Calculations on Sc3Ru2Sn (space group P4/mmm) with r2SCAN yield a mean atomic volume of 18.2 Å^3/atom.
Calculations on Y4PtAu3 (space group Pmm2) with r2SCAN yield a mean atomic volume of 23.4 Å^3/atom.
With r2SCAN, we obtain for Sc5Mg4Hf (space group P4/mmm) a mean atomic volume of 23.4 Å^3/atom.
Calculations on ScCo2Zn4 (space group I4/mmm) with r2SCAN yield a mean atomic volume of 13.8 Å^3/atom.